Simulation summary

At the HISS level, a regular Si-O bond near the interface of HfO2/nitrided SiO2 on Si(001) (1.4 Å into the amorphous SiO2 from interface 2, the first interface of SiO2 with HfO2, total charge 0, reaction: among the atoms of Si-O + a free H atom, a step that breaks Hf-O and Hf-O and forms Hf-O, Hf-O, Hf-O and O-H) (remark: one path at one site in one model; a more direct path may be much lower; the path may cross electronic states; may include a change elsewhere in the stack; not checked against measurements) shows a TS energy relative to the neutral site and a gas-phase H atom of 1.18 eV.